Calculated properties

With GAM, we obtain for Al3 As3 Ga2 Sb2(100) surface (I-4m2) (4.2-Å-thick slab) an EA of 3.59 eV.
With GGA-PBEsol, we obtain for As2 Ga3 Sb1(10-10) surface (P31m) (12.3-Å-thick slab) an EA of 3.96 eV.
With HISS, we obtain for a neutral Pb monovacancy (VPb) in a sheet of Br6 Ca1 Pb2 (supercell size: 27 atoms) an EA of 6.38 eV.
With HISS, we obtain for Bi1 O3 Sc1(001) surface (P21/c) (3.8-Å-thick slab) an EA of 1.45 eV.